{"formula": "cubic scandium oxide", "case": "W_i migration, path: the lowest for long-range travel, charge +2", "xc": "r2SCAN", "remark": "the supercell may bias an open shell's anisotropy; not checked against measurements", "slope of the migration barrier with tensile biaxial strain in the (001) plane (minimum over orientations) [meV/%]": -144, "slope of the migration barrier with tensile biaxial strain in the (001) plane (maximum over orientations) [meV/%]": 138, "slope of the migration barrier with tensile strain under uniaxial stress along [110] (minimum over orientations) [meV/%]": -102, "slope of the migration barrier with tensile strain under uniaxial stress along [110] (maximum over orientations) [meV/%]": 125}